According to DFT (PBEsol), C_{N} (next to 6 Mo) in TiMo3N4 [P63/mmc] (doped with 12.5% carbon) has a density of electronic states g(E) within roughly 0.4 eV on either side of the Fermi level of 0.404 states/eV per atom.
At the r2SCAN+D3(BJ)-ATM level, AuSnAs [P3m1] shows a density of electronic states g(E) within roughly 0.4 eV on either side of the Fermi level of 0.450 states/eV per atom.